Computed values

At the rev-vdW-DF2 level, the reaction Al(CH3O)Cl* → AlCl* + CH3O* on Al-terminated D023-ZrAl3(110) (remark: this method missed its lab check) shows an E_a from the adsorbed reactant of 0.66 eV. At the rev-vdW-DF2 level, the reaction Al(C2H5)(dmap)* → Al(C2H5)* + dmap* on Al/Cu-terminated η2-CuAl(001) (axes b < c < a) (dmap: 1-dimethylamino-2-propoxide) (remark: this method missed its lab check; DFT didn't follow the whole path) shows an E_a from the adsorbed reactant of 0.95 eV.